Formula & Symmetry & Method & Result \\
\hline
Sc6Ir5In & #71 & DFT (r2SCAN) & imaginary part of the interband dielectric function at 0.5 eV 120; imaginary part of the interband dielectric function at 0.75 eV 141; imaginary part of the interband dielectric function at 1 eV 63; imaginary part of the interband dielectric function at 1.25 eV 29; imaginary part of the interband dielectric function at 1.5 eV 19; imaginary part of the interband dielectric function at 2 eV 9.6 \\
Sc2Hf3Zn2 & #160 & DFT (r2SCAN) & imaginary part of the interband dielectric function at 3 eV 15; imaginary part of the interband dielectric function at 5 eV 7.1 \\
La2Rh4PdSb3 & #115 & DFT (r2SCAN) & imaginary part of the interband dielectric function at 0.5 eV 52; imaginary part of the interband dielectric function at 0.75 eV 38; imaginary part of the interband dielectric function at 1 eV 32; imaginary part of the interband dielectric function at 1.25 eV 24; imaginary part of the interband dielectric function at 1.5 eV 22; imaginary part of the interband dielectric function at 2 eV 15 \\
BaPdPtGa2 & P4/nmm & DFT (r2SCAN) & imaginary part of the interband dielectric function at 3 eV 7.7; imaginary part of the interband dielectric function at 5 eV 5.8 \\
PdAuGe2 & #11 & DFT (r2SCAN) & imaginary part of the interband dielectric function at 3 eV 13; imaginary part of the interband dielectric function at 5 eV 6.9 \\
BaAg2Au9 & #166 & DFT (r2SCAN) & imaginary part of the interband dielectric function at 0.5 eV 70; imaginary part of the interband dielectric function at 0.75 eV 25; imaginary part of the interband dielectric function at 1 eV 23; imaginary part of the interband dielectric function at 1.25 eV 23; imaginary part of the interband dielectric function at 1.5 eV 21; imaginary part of the interband dielectric function at 2 eV 13 \\
Th2RuPt3Si4 & #115 & DFT (r2SCAN) & imaginary part of the interband dielectric function at 0.5 eV 39; imaginary part of the interband dielectric function at 0.75 eV 17; imaginary part of the interband dielectric function at 1 eV 13; imaginary part of the interband dielectric function at 1.25 eV 18; imaginary part of the interband dielectric function at 1.5 eV 18; imaginary part of the interband dielectric function at 2 eV 21 \\
Sc2Pt2Ga3Ge & Cm & DFT (r2SCAN) & imaginary part of the interband dielectric function at 0.5 eV 32; imaginary part of the interband dielectric function at 0.75 eV 31; imaginary part of the interband dielectric function at 1 eV 23; imaginary part of the interband dielectric function at 1.25 eV 26; imaginary part of the interband dielectric function at 1.5 eV 26; imaginary part of the interband dielectric function at 2 eV 24 \\
ZrPd8Ga2 & C2/m & DFT (r2SCAN) & imaginary part of the interband dielectric function at 3 eV 15; imaginary part of the interband dielectric function at 5 eV 7.2 \\
Sr2MgAg2 & #127 & DFT (r2SCAN) & imaginary part of the interband dielectric function at 0.5 eV 58; imaginary part of the interband dielectric function at 0.75 eV 38; imaginary part of the interband dielectric function at 1 eV 36; imaginary part of the interband dielectric function at 1.25 eV 23; imaginary part of the interband dielectric function at 1.5 eV 16; imaginary part of the interband dielectric function at 2 eV 6.4 \\
Au7Al5 & #12 & DFT (r2SCAN) & imaginary part of the interband dielectric function at 3 eV 14; imaginary part of the interband dielectric function at 5 eV 4.4 \\
TaNi4Zn5 & #123 & DFT (r2SCAN) & imaginary part of the interband dielectric function at 0.5 eV 74; imaginary part of the interband dielectric function at 0.75 eV 62; imaginary part of the interband dielectric function at 1 eV 38; imaginary part of the interband dielectric function at 1.25 eV 29; imaginary part of the interband dielectric function at 1.5 eV 22; imaginary part of the interband dielectric function at 2 eV 14 \\
PrNi2B2C & I4/mmm & DFT (r2SCAN) & imaginary part of the interband dielectric function at 3 eV 12; imaginary part of the interband dielectric function at 5 eV 6.2 \\
Sr3Pt2Ge4 & #12 & DFT (r2SCAN) & imaginary part of the interband dielectric function at 3 eV 8.5; imaginary part of the interband dielectric function at 5 eV 5.3 \\
YFe3Co2 & #191 & DFT (r2SCAN) & imaginary part of the interband dielectric function at 0.5 eV 63; imaginary part of the interband dielectric function at 0.75 eV 50; imaginary part of the interband dielectric function at 1 eV 34; imaginary part of the interband dielectric function at 1.25 eV 27; imaginary part of the interband dielectric function at 1.5 eV 23; imaginary part of the interband dielectric function at 2 eV 21 \\
Pd3AuAs8 & #148 & DFT (r2SCAN) & imaginary part of the interband dielectric function at 3 eV 24; imaginary part of the interband dielectric function at 5 eV 8.1 \\
Sr2Pt4Zn3Sb & #115 & DFT (r2SCAN) & imaginary part of the interband dielectric function at 3 eV 8.8; imaginary part of the interband dielectric function at 5 eV 5.6 \\
SrAg6Al4 & #187 & DFT (r2SCAN) & imaginary part of the interband dielectric function at 3 eV 7.3; imaginary part of the interband dielectric function at 5 eV 4.8 \\
La2Ir4GaAs3 & #115 & DFT (r2SCAN) & imaginary part of the interband dielectric function at 3 eV 14; imaginary part of the interband dielectric function at 5 eV 9.8 \\
CaIrZn3 & #129 & DFT (r2SCAN) & imaginary part of the interband dielectric function at 0.5 eV 15; imaginary part of the interband dielectric function at 0.75 eV 7.7; imaginary part of the interband dielectric function at 1 eV 8.9; imaginary part of the interband dielectric function at 1.25 eV 14; imaginary part of the interband dielectric function at 1.5 eV 25; imaginary part of the interband dielectric function at 2 eV 23 \\
Mg5Pd6As & #65 & DFT (r2SCAN) & imaginary part of the interband dielectric function at 3 eV 8.3; imaginary part of the interband dielectric function at 5 eV 5.6 \\
Y6Ru5Zn & #65 & DFT (r2SCAN) & imaginary part of the interband dielectric function at 3 eV 12; imaginary part of the interband dielectric function at 5 eV 9.0 \\
Sc4Mg3Al & #166 & DFT (r2SCAN) & imaginary part of the interband dielectric function at 0.5 eV 30; imaginary part of the interband dielectric function at 0.75 eV 22; imaginary part of the interband dielectric function at 1 eV 19; imaginary part of the interband dielectric function at 1.25 eV 26; imaginary part of the interband dielectric function at 1.5 eV 27; imaginary part of the interband dielectric function at 2 eV 18 \\
Rh2ZnSn & #123 & DFT (r2SCAN) & imaginary part of the interband dielectric function at 3 eV 12; imaginary part of the interband dielectric function at 5 eV 5.6 \\
Ca2MgRh4P3 & #115 & DFT (r2SCAN) & imaginary part of the interband dielectric function at 0.5 eV 41; imaginary part of the interband dielectric function at 0.75 eV 44; imaginary part of the interband dielectric function at 1 eV 38; imaginary part of the interband dielectric function at 1.25 eV 30; imaginary part of the interband dielectric function at 1.5 eV 21; imaginary part of the interband dielectric function at 2 eV 17 \\
CaOsSi & #129 & DFT (r2SCAN) & imaginary part of the interband dielectric function at 0.5 eV 2.1; imaginary part of the interband dielectric function at 0.75 eV 12; imaginary part of the interband dielectric function at 1 eV 42; imaginary part of the interband dielectric function at 1.25 eV 33; imaginary part of the interband dielectric function at 1.5 eV 18; imaginary part of the interband dielectric function at 2 eV 7.7 \\
NiTh5Se4 & #87 & r2SCAN+rVV10 & imaginary part of the interband dielectric function at 3 eV 5.9; imaginary part of the interband dielectric function at 5 eV 8.7 \\
Sr3Ag4Si2 & #12 & DFT (r2SCAN) & imaginary part of the interband dielectric function at 3 eV 4.1; imaginary part of the interband dielectric function at 5 eV 4.4 \\
La6Mg23As & Fm-3m & DFT (r2SCAN) & imaginary part of the interband dielectric function at 3 eV 10; imaginary part of the interband dielectric function at 5 eV 3.3 \\
CsCl-type TmCd & Pm-3m & DFT (r2SCAN) & imaginary part of the interband dielectric function at 0.5 eV 3.4; imaginary part of the interband dielectric function at 0.75 eV 2.6; imaginary part of the interband dielectric function at 1 eV 14; imaginary part of the interband dielectric function at 1.25 eV 23; imaginary part of the interband dielectric function at 1.5 eV 22; imaginary part of the interband dielectric function at 2 eV 16 \\
CaAuZn2Sn & #107 & DFT (r2SCAN) & imaginary part of the interband dielectric function at 0.5 eV 21; imaginary part of the interband dielectric function at 0.75 eV 17; imaginary part of the interband dielectric function at 1 eV 8.9; imaginary part of the interband dielectric function at 1.25 eV 8.1; imaginary part of the interband dielectric function at 1.5 eV 15; imaginary part of the interband dielectric function at 2 eV 21 \\
Zr3Ag2In4 & C2/m & DFT (r2SCAN) & imaginary part of the interband dielectric function at 3 eV 16; imaginary part of the interband dielectric function at 5 eV 12 \\